According to TPSS, the (010) face of orthorhombic SrN6 in Fddd, no. 70 (film 14.4 angstroms in thickness) (remark: doubtful: it includes the strain energy of another functional's geometry) has an E_surf of 0.27 J m⁻².
At the PET-OMat-S (machine-learned potential) level, the (001) face of tetragonal SrNi4P2 in P42/mnm, no. 136 (film 7.0 angstroms in thickness) shows an E_surf of 1.30 J m⁻².